DFT results

When MoW3O12 (space group P4, No. 75) (under biaxial strain of -2% in the (100) plane) is calculated with PET-OMat-S (machine-learned potential), the lowest zone-center optical phonon frequency (negative if imaginary) is -147.0 cm⁻¹.

When a 2D form of copper(II) chloride (CuCl2) (uniaxial strain of -3% in the sheet plane, transverse to the shortest primitive vector) is calculated with WC (remark: doubtful), the magnetic moment is 0.04 Bohr magnetons per atom.

When a sheet of W2SSe3 is calculated with PBE0@PBE, the calculated minimum vertical band gap is 2.693 eV.

We ran AM05 on tungsten dinitride (WN2) (space group P63/mmc, No. 194) and found that its elastic constant C33 is 1011 GPa, its elastic constant C44 is 237.5 GPa, its polycrystalline Poisson's ratio ν (Hill average) is 0.240, its polycrystalline longitudinal sound velocity is 7.494 km/s, its transverse elastic wave velocity in the polycrystal is 4.383 km/s and its Debye characteristic temperature from elastic data is 684.6 K.

We ran SevenNet-l3i5 (machine-learned potential) on LuTi2S4I (space group P4/mmm) and found that its V/N is 26.1 Å³/atom.

When Ga3Al5Au4 (space group P-42m, No. 111) (P-42m-ordered, unlike-pair fraction 42%) is calculated with PBE, the formation enthalpy is -0.36 eV atom⁻¹.

We ran GFN1-xTB (tight binding) on GeSi9 (space group R3m, No. 160) (under biaxial strain of +3% in the (0001) plane) and found that its V/N is 23.2 Å³/atom.

When alpha-gallium (pressure: 2 GPa) is calculated with PET-OMat-S (machine-learned potential), the lowest zone-center optical phonon frequency (negative if imaginary) is 68.37 cm⁻¹.